CoCu2O2S2Sr2 in I4/mmm, (100) surface, 3.8 Å film | PBEsol | DOS within ~0.2 eV of EF: 0.548 states/eV per atom | spin polarization ratio near the Fermi energy: -85.17 % | maximum local spin moment: 2.085 μB
NbS5V in P21/m, 2D sheet, 2 layers | vdW-DF2 | DOS within ~0.2 eV of EF: 0.393 states/eV per atom